{"compound": "NaMoRe2O6", "space_group": "P-1", "method": "r²SCAN+rVV10", "density [g cm⁻³]": 7.85, "signed distance to the hull of all other phases (positive above) [meV atom⁻¹]": 71, "cohesive energy E_c [eV/atom]": 5.83}
{"compound": "BaAgZnO₃", "space_group": "Amm2, #38", "method": "r²SCAN", "cell volume per atom [A^3/atom]": 14.8}
{"compound": "Cu4PtO5", "space_group": "Cccm", "method": "r²SCAN+U+rVV10", "maximum on-site magnetic moment [Bohr magnetons]": 0.63, "μ_0M_s [T]": 0.00, "ferromagnetic stabilization energy relative to the lowest competing magnetic order [meV per magnetic atom]": -33}
{"compound": "TaNbOs8", "space_group": "C2", "method": "r²SCAN", "formation energy from the elements [eV/atom]": -0.13}
{"compound": "Na₂CoAlO₄", "space_group": "Pc, #7", "system": "(230)-oriented surface", "method": "r²SCAN", "remark": "may be polar", "specific surface energy [J/m²]": 0.93}
{"compound": "Sc4PtGa3", "space_group": "Amm2", "method": "r²SCAN", "compression modulus [GPa]": 90}
{"compound": "ZrNb3Cr2Mn6", "space_group": "Cm", "method": "r²SCAN", "compression modulus [GPa]": 106}
{"compound": "TaFeAl₂", "space_group": "Cmcm, #63", "method": "r²SCAN", "total magnetic moment per atom [Bohr magnetons per atom]": 0.00}
{"compound": "La2Fe3O7", "space_group": "P21", "method": "HSE06", "theoretical electronic band gap [eV]": 2.44}
{"compound": "NaSrBiO4", "space_group": "P4122", "system": "(001) surface", "method": "r²SCAN", "specific surface energy [J/m²]": 0.61}
{"compound": "CaFe₂N₃", "space_group": "Cmc2₁, #36", "system": "double counting: following, bands: pbesol, kelvin: 600", "method": "PBEsol+DMFT at 600 K", "proportion of states on the magnetic ions at the poorer edge of the DMFT band gap, defined as 0 if the gap is absent or set by a broad band [%]": 0.00}
{"compound": "FeB2", "space_group": "Pnma", "method": "r²SCAN", "shear modulus [GPa]": 255, "E-modulus [GPa]": 608}
{"compound": "CuV8O20", "space_group": "P-1", "method": "r²SCAN", "remark": "the magnetic order is undecided", "total magnetic moment per atom [Bohr magnetons per atom]": 0.03}
{"compound": "TaMn₂B₄", "space_group": "Immm, #71", "method": "r²SCAN", "shear modulus [GPa]": 217, "E-modulus [GPa]": 511}
{"compound": "NaMn₃AlO₈", "space_group": "P1̄, #2", "system": "(11̄0)-oriented surface", "method": "r²SCAN", "ionisation energy [eV]": 6.06}
{"compound": "BiCuNi₂O₆", "space_group": "R3̄, #148", "method": "r²SCAN+U+rVV10", "theoretical electronic band gap [eV]": 0.84}
{"compound": "Nb₁₅Al₃Sn₂", "space_group": "R3̄, #148", "system": "(101̄4)-oriented surface", "method": "r²SCAN", "vacuum work function [eV]": 3.88}
{"compound": "Ti₃SiO₆", "space_group": "P4/nmm, #129", "method": "r²SCAN+U", "maximum on-site magnetic moment [Bohr magnetons]": 1.16, "μ_0M_s [T]": 0.00, "ferromagnetic stabilization energy relative to the lowest competing magnetic order [meV per magnetic atom]": -35}
{"compound": "ordered GeSe₀.₈S₀.₂", "space_group": "R3̄m, #166", "method": "r²SCAN+rVV10", "formation energy from the elements [eV/atom]": -0.24}
{"compound": "Zr₆MnRu₃Zn₂O₂", "space_group": "R3̄m, #166", "method": "r²SCAN", "maximum on-site magnetic moment [Bohr magnetons]": 3.42, "μ_0M_s [T]": 0.00, "abs((N_↑ − N_↓)/(N_↑ + N_↓)) at E_F [%]": 0.00, "ferromagnetic stabilization energy relative to the lowest competing magnetic order [meV per magnetic atom]": -37}
{"compound": "β-Ga₂O₃", "method": "derived from G0W0 from HSE06", "G0W0 correction to the HSE06 band gap [eV]": 1.23}
{"compound": "RbInGeCl₆", "space_group": "P1̄, #2", "method": "r²SCAN", "density [g cm⁻³]": 3.02, "signed distance to the hull of all other phases (positive above) [meV atom⁻¹]": 12, "cohesive energy E_c [eV/atom]": 3.10}
{"compound": "KFe₃Mo₂O₁₁", "space_group": "P321, #150", "method": "r²SCAN+U", "compression modulus [GPa]": 39}
{"compound": "Na8TiO6", "space_group": "I-4", "system": "(101) surface", "method": "r²SCAN", "remark": "perhaps lowered by a distortion", "specific surface energy [J/m²]": 0.56}
{"compound": "K₂TiAs₂", "space_group": "Ibam, #72", "method": "r²SCAN", "shear modulus [GPa]": 10, "E-modulus [GPa]": 26}
{"compound": "YbYI₅", "space_group": "C2/m, #12", "method": "r²SCAN+rVV10", "formation energy from the elements [eV/atom]": -1.63}
{"compound": "BiScO₂", "space_group": "P3̄, #147", "method": "r²SCAN+rVV10", "theoretical electronic band gap [eV]": 0.00}
{"compound": "Ge3N4", "space_group": "Cmmm", "method": "r²SCAN", "formation energy from the elements [eV/atom]": 0.07, "observed": "Ge3N4 (phase not stated): formation enthalpy = -15.1 kcal/mol (298 K)"}
{"compound": "Mg₂Mn₂C₃", "space_group": "C2/m, #12", "method": "r²SCAN", "total magnetic moment per atom [Bohr magnetons per atom]": 0.00}
{"compound": "ZnGeO2", "space_group": "Pca21", "method": "r²SCAN", "density [g cm⁻³]": 4.95, "signed distance to the hull of all other phases (positive above) [meV atom⁻¹]": 49, "cohesive energy E_c [eV/atom]": 4.24}
{"compound": "MnVSiO₄", "space_group": "Pnma, #62", "method": "r²SCAN+U", "shear modulus [GPa]": 64, "E-modulus [GPa]": 166}
{"compound": "Cs2AgI", "space_group": "Fm-3m", "system": "(110) surface", "method": "r²SCAN", "ionisation energy [eV]": 3.65}